According to r2SCAN, a sulfur interstitial (S_i) in nickel silicide (Ni3Si) (space group #221) (most favorable position, S surrounded by 6 Ni and 2 Si atoms) has a shortest S-Ni distance of 1.99 Å, a shortest S-Si distance of 2.29 Å and a distance of S from the nearest ideal Ni site of 1.32 Å.